Calculated properties

MACE-MPA-0 (machine-learned potential) predicts that La_{Ba} in rhombohedral Ba2BiTaO6 (substitution level 1/8) has a ΔE_sub of -0.85 eV.

MACE-MPA-0 (machine-learned potential) predicts that As_{S} in monoclinic Ag2In2STe3 (C2) (substitution level 1/4) has a ΔE_sub of 0.92 eV.

PET-OMAD-S (machine-learned potential) gives P_{Bi} in rhombohedral Na2Li2CaBi2 (R-3m) (substitution level 1/8) a ΔE_sub of -0.01 eV.

GGA-PBEsol predicts that Sn_{Si} (site 1 of 2) in rhombohedral La2PtAl6Si4 (R-3m) (substitution level 1/16) has a ΔE_sub of 0.54 eV.

r2SCAN meta-GGA gives Cu_{Zn} (next to 4 Ir and 4 Zn) in cubic TaIrZn2 (F-43m) (substitution level 1/16) a ΔE_sub of 0.57 eV.

GGA-PBEsol gives Lu substituting for Ho in HoNi4Au (F-43m) (1 in 4) a ΔE_sub of -0.35 eV.

PET-MAD-S 1.6+D3(BJ) (machine-learned potential) gives Hg substituting for Na in Fr2NaTlCl6 (Fm-3m) (1 in 4) a ΔE_sub of 3.43 eV.

PET-MAD-S 1.6 (machine-learned potential) predicts that Ga_{Zn} in hexagonal Sr4Zn2AlSi5 (P-6m2) (substitution level 1/6) (remark: doubtful: the cells may differ in a second way, such as a distortion that only some of them made, so their differences needn't come from the stated change) has a ΔE_sub of -0.33 eV.